formula	symmetry	case	theory	copper atoms accommodated per host formula unit
SrTa2O6	No. 139	element: Cu	the filling of voids (r2SCAN)	2